{"compound": "gas-phase dissociative electron attachment e⁻ + GeH3(NHtBu) → GeH3⁻ + NHtBu", "method": "B2GP-PLYP-D3(BJ)//ωB97X-D3(BJ)", "remark": "not checked against measurements", "thermochemical threshold E_th(0 K) [eV]": 1.83}
{"compound": "gas-phase dissociation MoO2Cl2(SMe2) → MoO2Cl2 + Me2S", "method": "B2GP-PLYP-D3(BJ)//ωB97X-D3(BJ)", "remark": "not checked against measurements", "D_0 [eV]": 0.69}
{"compound": "NH2⁺ + ScBr2 + 2e⁻ fragmentation channel of gas-phase ScBr2(NH2) under electron impact", "method": "r²SCAN-D4//ωB97X-D3(BJ)", "remark": "not checked against measurements", "thermochemical threshold E_th(0 K) [eV]": 15.37}
{"compound": "interstitial O in loosely packed, low-density amorphous InGaZnO4 (5.53 g/cm³)", "system": "site hosting a peroxide anion at net defect charge 0, cation–O distances 1.87 Å (Ga) and 1.95 Å (Zn) for one atom, 1.96 and 2.19 Å (both Zn) for the other", "method": "DD-PBE0", "remark": "a learned potential made the glass; not checked against measurements, and a related check on crystals missed; a single hole may be bound too weakly; one site in one model; includes a lasting rearrangement of the glass", "correlation energy U [eV]": 0.31}
{"compound": "SiO2(101) surface in the α-cristobalite phase with a silanol number of 4.9 OH/nm² (single silanols)", "system": "etch step (*O)Si(CH3)3 + HF(g) + NH3(g) → *OH + NH3(g) + SiF(CH3)3(g) (HF breaking the last Si-O back bond, with NH3 as the proton's relay), lateral cell size: 1.63 nm²", "method": "rev-vdW-DF2//r²SCAN+rVV10", "remark": "not checked against measurements", "ΔE_ads of the co-adsorbed reactant pair (negative if favorable) [eV]": -1.56, "overall reaction energy at the best site identified (reactants and products both separated) [eV]": -0.13}
{"compound": "clean Mo(110)", "system": "surface Mo atom (bonded to 10 Mo, and to C of the adsorbate; level with the adsorbate-free surface's top heavy atom) beside intact adsorbed 1,2,4-triazole, θ = 0.89 nm⁻²", "method": "RPBE ΔSCF on r²SCAN+rVV10 geometries", "remark": "its lab check passed, but had no case like this", "binding energy of the Mo 3d5/2 photoemission line (zero at the Fermi level, calibrated using one measured line) [eV]": 227.68, "Mo 3d5/2 binding energy shift relative to the substrate peak [eV]": -0.21}
{"compound": "isolated Ta adatom on NH-terminated TiN(111) (1 ML NH on the sites of the next N layer)", "method": "r²SCAN+rVV10", "remark": "this method missed its lab check on metal adatoms; an idealized termination; one such structure, met by chance", "E_ads (free-atom reference) after it has entered or rearranged the surface [eV]": -8.353}
{"compound": "zinc-blende BN", "system": "B interstitial, charge +2, spin 1/2, about C3v symmetry, nucleus: B with 3 N at 1.48 Å and 3 B at 1.72 Å, part of the defect and with the most spin", "method": "r²SCAN on HSE06 geometries", "remark": "this charge is never the stable one; in a test radical the isotropic part was over 25% off the all-electron value", "isotropic ¹¹B hyperfine coupling constant [MHz]": 95.3, "¹¹B anisotropic hyperfine constant b (A∥ = a + 2b) [MHz]": 53.8}
{"compound": "gas-phase reaction BHF2 → BF + HF", "method": "PBE0-D3(BJ)", "remark": "not checked against measurements", "298 K enthalpy of reaction [kJ mol⁻¹]": 374.5, "reaction entropy change, ΔS_r, at 298 K and 1 bar [J/(mol K)]": 129}
{"compound": "gaseous Rh(NO)", "system": "name: nitrosylrhodium", "method": "B2GP-PLYP-D3(BJ)//ωB97X-D3(BJ)", "remark": "not checked against measurements; spin-contaminated", "adiabatic EA [eV]": 0.42, "vertical detachment energy of the anion [eV]": 0.60}
{"compound": "N vacancy in a stack of orthorhombic Hf0.5Zr0.5O2 between TiN(111) electrodes", "system": "within the electrode, d = 3.5 Å from interface 1, site with 6 Ti bonds, 6.3×10¹³ cm^-2", "method": "DFT (r2SCAN)", "remark": "one site in one model; the oxide holds a little charge at the Fermi level; only its sign was checked against measurements", "electron barrier shift (positive for an increase in effective work function) [eV]": 0.02}
{"compound": "V_O near the a-HfO2/a-Al2O3 interface", "system": "0.1 Å into the amorphous Al2O3 from interface 1, total charge 0, reaction: the O vacancy + H2 → 2 H on its cations", "method": "HISS", "remark": "one path at one site in one model; more than one step, with one saddle converged; a lower spin state wasn't relaxed; not checked against measurements", "ΔE‡ (forward) [eV]": 1.04, "E_a,rev [eV]": 2.43}
{"compound": "gaseous Ru(NH2)2⁺", "system": "doublet, cation of: diamidoruthenium", "method": "ωB97X-D3(BJ)", "Hirshfeld charge of the ruthenium atom [e]": 0.81, "Hirshfeld partial charge of each amido group [e]": 0.10, "Hirshfeld spin population on the Ru atom": 0.96, "Hirshfeld α − β electron population on each amido ligand": 0.02}
{"compound": "4H-SiC", "space_group": "P63mc", "system": "F on C's site next to P on Si's site, 4H polytype, charge +1, spin 1/2, on the hexagonal site of Si and the quasi-cubic site of C, about C1 symmetry, nucleus: C with 1 P at 1.87 Å and 3 Si at 1.88 to 1.91 Å, 4.88 Å from the atom with the most spin", "method": "hybrid DFT (HSE06)", "A_iso(¹³C) [MHz]": 30.7, "dipolar ¹³C hyperfine coupling constant T (A∥ = a_iso + 2T) [MHz]": 2.30, "∫(ρ↑ − ρ↓) dV over the atom's Voronoi cell [electrons]": 0.029, "l = 0 projected spin population in the atom's PAW sphere [electrons]": 0.004, "p contribution to the site's PAW-sphere spin magnetisation [electrons]": 0.012}
{"compound": "the Al vacancy on Al-terminated CsCl-type RhAl(111)", "system": "ideal cut, lowest-energy termination", "method": "DFT (r2SCAN)", "remark": "not checked against measurements; this ideal face wouldn't be stable in equilibrium", "effective formation energy with chemical potentials set by the stoichiometric bulk crystal at 300 °C [eV]": 0.60}
{"compound": "amorphous In-Ga oxide (In:Ga = 2:1)", "system": "O atom (neighbours Ga at 1.93 Å (which has 5 O), In at 2.11 Å (6 O), In at 2.18 Å (5 O); 1.87 Å from the defect) at an O vacancy (charge +2; the missing O was bonded to 3 In and 1 Ga; nearest metals Ga at 2.1 Å, In at 2.2 Å, In at 2.6 Å, In at 2.6 Å and Ga at 3.3 Å)", "method": "r²SCAN ΔSCF", "remark": "not checked against measurements; a learned potential made the glass; without the cell's charged background, about 0.2 eV higher per unit of positive charge", "ΔBE(O 1s) relative to the O mean in the defect-free film [eV]": 0.46}
{"compound": "gaseous NF3⁺", "system": "doublet, cation of: nitrogen trifluoride", "method": "ωB97X-D3(BJ)", "harmonic frequency ω_1 (of 6 modes, lowest first) [cm^-1]": 539, "harmonic frequency ω_2 (of 6 modes, lowest first) [cm^-1]": 541, "harmonic frequency ω_3 (of 6 modes, lowest first) [cm^-1]": 675, "harmonic frequency ω_4 (of 6 modes, lowest first) [cm^-1]": 1034, "harmonic frequency ω_5 (of 6 modes, lowest first) [cm^-1]": 1304, "harmonic frequency ω_6 (of 6 modes, lowest first) [cm^-1]": 1305}
{"compound": "gas-phase reaction CH3CHCO → CH3CH + CO", "method": "ωB97M(2)//PBE0-D3(BJ)", "remark": "not checked against measurements", "298 K enthalpy of reaction [kJ mol⁻¹]": 307.0}
{"compound": "intact O2 molecule in the interstitial space of amorphous In–Ga–Zn oxide (In/Ga/Zn = 2/3/1)", "system": "void-adjacent site whose q = 0 configuration is triplet O2 with neither O metal-bound", "method": "DD-PBE0", "remark": "a learned potential made the glass; not checked against measurements, and a related check on crystals missed; one site in one model", "(−/0) level's depth below the conduction band minimum [eV]": 1.28}
{"compound": "aqueous conversion of [Zr(CH3O3S)(OH)3(H2O)2] (distorted octahedral, singlet, ligand bound by 1 sulfuryl O) to [Zr(CH3O3S)(OH)3(H2O)] (trigonal bipyramidal, singlet, ligand bound by 1 sulfuryl O)", "system": "balanced by liquid water; ligand, in any protonation state: methanesulfonate", "method": "ωB97M-V/SMD//B3LYP-D4 with no outer waters", "remark": "not checked against measurements", "standard ΔG at 25 °C [kJ mol⁻¹]": 23.3}
{"compound": "bare anatase TiO2(101)", "system": "ordered monolayer of the alcohol C4H10O (R-OH → RO* + H*, R = butyl, H* on a surface anion), 5.17 molecules per nm², 2 per cell", "method": "rev-vdW-DF2", "remark": "protons moved, so the layer isn't quite the equation's product", "number of gauche dihedrals in the tail chains [per cell]": 0, "avg. no. of bonds to substrate [per molecule]": 1, "mean d(O_mol–Ti_surf) [angstrom]": 2.06}
{"compound": "OH/H-terminated Si(100)-(2×1) (one of each per dimer, all OH on the same side of the dimer row)", "system": "band of the antisymmetric Hf-Cl stretch of Cl bonded to Hf (one mode per cell) at the reacting site after the step O-H* + HfCl4 → O-HfCl3* + HCl, slab model with a cell area of 1.2 nm²", "method": "rev-vdW-DF2", "remark": "not checked against measurements; the product may have lower forms; less sure, as it couples to atoms that were held", "integrated IR absorption intensity per cell, polarised along the surface normal [km/mol]": 5.1}
{"compound": "clean Al(111)", "system": "surface Al atom (bonded to 6 Al, and to F of the adsorbate; 0.3 Å above the adsorbate-free surface's top heavy atom; one of 2 alike) beside reacted WF6 (split into F5W (on Al) and F (on Al)), θ = 0.91 nm⁻²", "method": "PBEsol ΔSCF on r²SCAN+rVV10 geometries", "remark": "its lab check passed, but had no case like this; other products may be lower", "binding energy of the Al 2p3/2 photoemission line (zero at the Fermi level, calibrated using one measured line) [eV]": 73.16, "Al 2p3/2 binding energy shift relative to the substrate peak [eV]": 0.52}
{"compound": "a-In2O3", "system": "In atom (bonded to 5 O; 3.90 Å from the defect) at interstitial H (charge +1; as a hydroxyl; nearest metals In at 2.6 Å, In at 2.6 Å, In at 2.6 Å, In at 3.1 Å and In at 3.5 Å)", "method": "DFT (r2SCAN)", "remark": "not checked against measurements; a learned potential made the glass; without the cell's charged background, about 0.2 eV higher per unit of positive charge; with the core hole its sign may differ", "initial-state ΔBE(In 1s) vs. the In mean in the defect-free film [eV]": -0.18, "initial-state In 1s core-level shift (CLS) from the same atom's binding energy in the pristine structure [eV]": 0.00}